Computed values

At the transition-state theory on RPBE//r2SCAN+rVV10 level, the reaction Cl* + H* → HCl(g) (recombinative desorption) with one atom from each of two neighbouring top atoms that aren't dimerised (GeH-Cl and GeH-H) on otherwise H-covered Ge(001)-2×1, strained by −3.0% in its plane (2.41 nm² cell) (remark: r2SCAN+rVV10 missed its lab check on barriers; a lower path may exist) shows a log10 of the rate constant of crossing the barrier in s⁻¹ (300 °C) of -0.2, a log10 of the rate constant of crossing the barrier in s⁻¹ (400 °C) of 1.8 and a log10 of the rate constant of crossing the barrier in s⁻¹ (500 °C) of 3.3. According to ωB97M-V/SMD//B3LYP-D4 with no outer waters, [Fe(CN)₄(H₂O)₂]⁻(aq) (octahedral, doublet, ligand bound by 4 C; ligand, in any protonation state: cyanide) has a lowest Wiberg bond order from Fe to the ligand's C of 0.47, a highest Wiberg bond order from Fe to the ligand's C of 0.63 and a Wiberg bond order from Fe to water of 0.22. At the transition-state theory on rev-vdW-DF2//r2SCAN+rVV10 (no better than guessing on published processes) level, the initial uptake of MoO2Cl2 after the inhibitor pyridine (100 Pa; a full layer wherever it stays) on bare C54-TiSi₂(001) surface relative to amorphous HfO₂ (OH density 6.7 nm⁻²) (at 10 Pa precursor) (remark: this method missed its lab check on sticking probabilities; first steps on ideal surfaces, not a film's selectivity; one patch of a glass that a learned potential made; the limits are for a further step that takes 1 s or no time; the slab has a lower form; this approach missed its lab check on selectivity; uptake on TiSi2(001) is rough) shows a lower limit of log10 of the uptake rate on TiSi2(001) over that on HfO2 (250 °C) of -1.0, a lower limit of log10 of the uptake rate on TiSi2(001) over that on HfO2 (400 °C) of -4.7, a lower limit of log10 of the uptake rate on TiSi2(001) over that on HfO2 (550 °C) of -6.8, a upper limit of log10 of the uptake rate on TiSi2(001) over that on HfO2 (250 °C) of 0.0, a upper limit of log10 of the uptake rate on TiSi2(001) over that on HfO2 (400 °C) of -0.1 and a upper limit of log10 of the uptake rate on TiSi2(001) over that on HfO2 (550 °C) of -0.1. According to CCSD(T)//ωB97X-D3(BJ), the gas-phase dissociative ionization e⁻ + Si(NHtBu) → Si⁺ + NHtBu + 2 e⁻ (remark: not checked against measurements) has a thermochemical threshold energy at 0 K of 12.29 eV.